DFT results

Y in an interstitial position in Si (charge 0, spin 3/2, about Td symmetry, nucleus: Si with 4 Si at 2.33 to 2.35 Å, 4.56 Å from the atom with the most spin, mean of 12 alike) was studied in PBEsol on HSE06 geometries (remark: the ground state is unsure; probably depends on the cell's size; the isotropic part lacks core polarization), where its isotropic hyperfine constant a(²⁹Si) equals -8.85 MHz and its anisotropic ²⁹Si hyperfine constant b (A∥ = a + 2b) equals 0.05 MHz.

Within PBEsol on HSE06 geometries, F incorporated on the C sublattice neighboring a vacant Si site in 4H-CSi (4H polytype, charge +2, spin 3/2, on the hexagonal site of Si and the quasi-cubic site of C, about Cs symmetry, nucleus: Si with 4 C at 1.84 to 1.89 Å, 1.84 Å from the atom with the most spin) (remark: a state with opposed spins is lower; not HSE06's ground state; the isotropic part lacks core polarization) is found to have an isotropic hyperfine constant a(²⁹Si) of 8.93 MHz and an anisotropic ²⁹Si hyperfine constant b (A∥ = a + 2b) of 0.12 MHz.

A native N interstitial in β-N4Si3 (P6_3/m, #176) (charge +2, spin 1/2, about Cs symmetry, nucleus: Si with 4 N at 1.67 to 1.74 Å, 1.74 Å from the atom with the most spin) was studied in r²SCAN on HSE06 geometries (remark: the isotropic part lacks core polarization), where its isotropic hyperfine constant a(²⁹Si) equals 6.33 MHz and its anisotropic ²⁹Si hyperfine constant b (A∥ = a + 2b) equals -0.58 MHz.

As incorporated on the Si sublattice neighboring H in an interstitial position in quartz (O2Si) (P3_221, #154) (charge -1, spin 1/2, about C1 symmetry, nucleus: Si with 4 O at 1.58 to 1.63 Å, 2.94 Å from the atom with the most spin) was studied in DD-PBE0 on HSE06 geometries (remark: this charge is never the stable one; the isotropic part lacks core polarization), where its isotropic hyperfine constant a(²⁹Si) equals -21.0 MHz and its anisotropic ²⁹Si hyperfine constant b (A∥ = a + 2b) equals -1.78 MHz.